{"formula": "gas-phase reaction e + IrO3 → IrO2 + O⁺ + 2e", "xc": "CCSD(T)//ωB97X-D3(BJ)", "remark": "not checked against measurements; spin-contaminated", "thermochemical onset at 0 K [eV]": 17.66}